Task: estimate the PBEsol+DMFT result for a neutral tin-on-manganese antisite defect in SnPt9Mn2 (P4/mmm) (24-atom host supercell).
Answer: maximum long-time d-shell magnetic moment in the paramagnetic phase 4.074 μ_B and highest instantaneous on-site magnetic moment of the d electrons 4.163 μ_B

Q: What does PBEsol+DMFT give for a neutral nitrogen vacancy in Mo2TaCN2 (P-6m2) (24-atom host supercell)?
A: The maximum long-time d-shell magnetic moment in the paramagnetic phase is 0.177 μ_B and the highest instantaneous on-site magnetic moment of the d electrons is 1.723 μ_B.

Task: estimate the PBEsol+DMFT result for SrTiNiAs2 (I-4m2).
Answer: maximum long-time d-shell magnetic moment in the paramagnetic phase 0.090 μ_B, highest instantaneous on-site magnetic moment of the d electrons 1.617 μ_B and quasiparticle mass renormalisation 1.319

Task: estimate the PBEsol+DMFT result for a ruthenium substitutional on copper in cuprite Cu2O (substituted fraction x = 1/16) (remark: doubtful: the run may have ended in a false, metastable or unconverged electronic or spin state).
Answer: maximum long-time d-shell magnetic moment in the paramagnetic phase 2.849 μ_B and highest instantaneous on-site magnetic moment of the d electrons 3.021 μ_B